Computed values

| Compound | Space group | System | Method | Result |
|---|---|---|---|---|
| Cu$_4$Si | I4/m | uniaxial [110] strain of -1% | DFT (r2SCAN) | DOS near E$_F$ (about ±0.2 eV) 0.249 states/eV per atom |
| CuAgBaAs$_2$ | P4/nmm | - | HSE12 | DOS near E$_F$ (about ±0.2 eV) 0.297 states/eV per atom |
| Pd$_3$CaSi$_2$ | P6/mmm | - | r2SCAN+rVV10 | DOS near E$_F$ (about ±0.2 eV) 0.471 states/eV per atom |
| NiCo$_2$Fe | P4/mmm | constrained to the WCo$_2$Ni lattice | MS1 | DOS near E$_F$ (about ±0.2 eV) 0.710 states/eV per atom; average v$_F$ 4.175 10⁵ m/s; electron spin polarization in an energy window around E$_F$ -62.18 %; highest spin moment of any atom 2.906 μB |